Simulation summary

Within vdW-DF3-opt2, the (100) surface of Pd2Au6Al in C2/m (7.0 Å film) is found to have a calculated energy band gap of 0.00 eV.